* NiSi2Ti [P4/mmm, tetragonal], under uniaxial strain of +1% in the [001] direction: MACE-MPA-0 (machine-learned potential) strain energy per atom 0.630 meV per atom, σ_uniaxial (tensile > 0) 1.628 GPa
* CdO3Zn2 [Cmc21, orthorhombic], biaxially strained by +2% in the (001) plane, cell otherwise fixed: DFT (PBE) (remark: doubtful) strain energy per atom 8.025 meV per atom
* GeSiW [P3212, trigonal], under uniaxial strain of -0.75% in the [0001] direction: DFT (PBEsol) strain energy per atom 0.796 meV per atom, σ_uniaxial (tensile > 0) -2.417 GPa
* ordered Ga1.5Al0.5O3 [Cm, monoclinic], (001) plane strained biaxially by -1.5%: GFN1-xTB (tight binding) strain energy per atom 4.064 meV per atom, direction-averaged in-plane stress σip (positive for tension) -4.002 GPa
* AuHO [Aem2, orthorhombic], (100) plane strained biaxially by -0.8%: CHGNet 0.3.0+D3(BJ) (machine-learned potential) strain energy per atom 0.415 meV per atom, direction-averaged in-plane stress σip (positive for tension) -0.704 GPa
* GaAlAsSb [Pmm2], -1% biaxial strain in the (001) plane: DFT (PBE) strain energy per atom 1.603 meV per atom, direction-averaged in-plane stress σip (positive for tension) -0.930 GPa
* MoS2, two-dimensional structure, uniaxial strain of -1.6% in the sheet plane, transverse to the shortest primitive vector: non-SCC DFTB+LJ (tight binding) strain energy per atom 3.477 meV per atom, uniaxial stress (tension positive) -2.118 N/m
* Mn2Ta2O7 [Fd-3m], +1.6% biaxial strain in the (001) plane: SevenNet-l3i5 (machine-learned potential) (remark: not the ground state) strain energy per atom 5.900 meV per atom, direction-averaged in-plane stress σip (positive for tension) 4.577 GPa
* Co2PdPtSi4 [Pm, monoclinic], under uniaxial strain of -3% in the [010] direction: DFT (PBEsol) (remark: doubtful: it includes the strain energy of another functional's geometry) strain energy per atom 1.784 meV per atom
* AlCoFe2 [P4/mmm, tetragonal], [110], [001] shear strain component = +4.5%: MACE-MPA-0 (machine-learned potential) (remark: doubtful: it relaxed to a cell whose proportions differ from the given one's by over 8%) strain energy per atom 10.38 meV per atom, shear stress τ 6.181 GPa
* ordered Sn0.25Ge0.5Si0.25O2 [Pmmm, orthorhombic], (001) plane strained biaxially by +1.5%: rigid-ion Morse (force field) strain energy per atom 8.937 meV per atom, direction-averaged in-plane stress σip (positive for tension) 9.476 GPa
* corundum-type O3Ti2, (10-10) plane strained biaxially by -1%: DFT (PBE) strain energy per atom 2.242 meV per atom, direction-averaged in-plane stress σip (positive for tension) -3.329 GPa
* GeN2Zn [P3m1, trigonal], (10-10) plane strained biaxially by +2.4%: DFT (PBE) strain energy per atom 11.55 meV per atom, direction-averaged in-plane stress σip (positive for tension) 6.298 GPa
* N6NbTa5 [Cm, monoclinic], under uniaxial strain of -2% in the [010] direction: PET-OMat-S (machine-learned potential) strain energy per atom 8.439 meV per atom, σ_uniaxial (tensile > 0) -11.65 GPa
* ordered PbS0.2Te0.8 [I4/mmm, tetragonal], [001], [100] shear strain component = +1.12%: GFN1-xTB (tight binding) strain energy per atom 0.152 meV per atom, shear stress τ 0.146 GPa
* ordered Ga0.5In0.5P0.5Sb0.5 [R3m, rhombohedral], under uniaxial strain of -0.8% in the [0001] direction: DFT (PBEsol) strain energy per atom 0.587 meV per atom, σ_uniaxial (tensile > 0) -0.832 GPa